{"compound": "Cu2InAlSe4", "space_group": "P-3m1", "system": "(11-20) surface, 5.9 Å film", "method": "DFT (LDA)", "theoretical direct band gap [eV]": 1.149}
{"compound": "bismuth telluride Bi2Te3", "space_group": "R-3m", "system": "ultrathin sheet, 2 monolayers", "experiment": "Bi2Te3 (R-3m): ionisation energy 5.3 eV (photoemission threshold)", "method": "HSE03", "VBM depth below vacuum [eV]": 5.15}
{"compound": "scandium indium nitride ScInN2", "space_group": "P4/mmm", "system": "(110) surface, thickness t = 9.1 Å", "method": "HSEsol", "electron affinity [eV]": 3.44}
{"compound": "ZrTiAl2Sb2", "space_group": "F222", "method": "DFT-r2SCAN", "E_f [eV/atom]": -0.39}
{"compound": "ThCoGa4", "space_group": "Cmcm", "method": "DFT-r2SCAN", "unit-cell parameter a [angstrom]": 4.139, "lattice parameter b [angstrom]": 15.61, "lattice constant c [angstrom]": 6.556, "density [g/cm^3]": 8.938, "mean NN distance [angstrom]": 2.554, "shortest nearest-neighbor distance [angstrom]": 2.312}
{"compound": "indium gallium selenide InGa7Se8", "space_group": "P-42m", "method": "DFT-PBEsol", "volume per atom [Å³/atom]": 22.7}
{"compound": "Ta3B2", "space_group": "P4/mbm", "method": "DFT (LDA)", "density of electronic states g(E) within roughly 0.2 eV on either side of the Fermi level [states/eV per atom]": 0.275}
{"compound": "tin lead oxide Sn3PbO4", "system": "ultrathin sheet", "method": "PBE+D3(BJ)", "theoretical widest band gap in the vicinity of the Fermi level [eV]": 2.798, "theoretical highest occupied to lowest unoccupied eigenvalue gap [eV]": 2.798}